Simulation summary

Q: What does MACE-MPA-0 (machine-learned potential) give for Ga4AlSb5 (space group Imm2) (+6.75% shear strain between [001] and [010]) (remark: without LO-TO splitting)?
A: The highest-frequency Γ mode without LO–TO splitting is 291 1/cm.

Q: What does HISS give for AlGaEu2 (space group R3m)?
A: The calculated energy gap is 0.00 eV.

Task: estimate the SCAN result for CaBaLi2SbAs (space group C2/m) (remark: doubtful: it includes the strain energy of another functional's geometry).
Answer: formation energy -1.11 eV per atom

Q: What does B3LYP give for BiOsBa2O6 (space group R-3) (remark: not the ground state)?
A: The calculated energy gap is 2.37 eV.